{"compound": "Ga2AlPAs2", "space_group": "Imm2, No. 44", "system": "(010) slab, 12.0 Å film", "method": "DFT-LDA", "ionization energy [eV]": 5.25}